First-principles data

Crystal & Symmetry & System & experiment & Functional & Remark & Result \\
\hline
S4 Sn3 Te4 Ti1 & C2 & Nb on the Sn site (Nb(Sn)) (next to 2 S and 4 Te), sublattice concentration 1/6 & - & rev-vdW-DF2 & doubtful: it includes the strain energy of another functional's geometry & substitutional energy -1.77 eV \\
ZrCuSn & P-6m2 & (11-20) surface, 4.4 Å film & - & HISS & - & calculated energy gap 0.00 eV \\
Ba2Pd3In & R-3m & neutral Pd vacancy, 24-atom cell & - & r²SCAN+SOC & - & average DOS within approximately ±0.4 eV of the Fermi level 0.559 states/eV per atom \\
C5 Ta4 Ti1 & Immm & (0 1 0) face, 8.8-Å-thick slab & - & GGA-PBEsol & - & average DOS within approximately ±0.2 eV of the Fermi level 0.311 states/eV per atom \\
NaNbO3 & R3c & neutral F interstitial, 40-atom cell & undoped NaNbO3 (orthorhombic perovskite, Pbcm): band gap 3.45 eV & GGA-PBEsol & - & calculated largest energy gap near the Fermi level 1.059 eV; calculated E_LUMO − E_HOMO 1.059 eV \\
Ag1 La1 Y1 Zn1 & P4mm & (1 1 0) face, 10.2-Å-thick slab & - & HSE & - & workfunction 3.19 eV \\
Nb1 Ta1 V1 W9 & Imm2 & - & - & r²SCAN & - & bulk modulus 287 GPa \\
Hf3 In4 & P4/mbm & - & - & r²SCAN & - & unit cell dimension a 10.22 Å; lattice parameter c 3.112 Å \\
Bi4 Sc5 Te1 & I4/m & (1 1 0) face, 13.2-Å-thick slab & - & r²SCAN & - & ⟨d_NN⟩ 2.885 Å; film thickness (nucleus to nucleus) 12.41 Å; shortest nearest-neighbor distance 2.785 Å \\
InGa3Sb4 & Pmm2 & As substituting for Sb (next to 4 Ga), 1 in 16 & undoped Ga0.75In0.25Sb (alloy, F-43m): band gap 0.5 eV (polycrystal, 300 K, electrical and optical) & PBE0 & - & calculated largest energy gap near the Fermi level 1.033 eV; calculated E_LUMO − E_HOMO 1.033 eV \\
Au2ZnAl2 & Pmmn & - & - & r²SCAN & - & atomic volume 17.2 Å³/atom \\
Al6 Au1 Ge4 La2 & R-3m & - & - & r²SCAN & - & average DOS within approximately ±0.4 eV of the Fermi level 0.271 states/eV per atom \\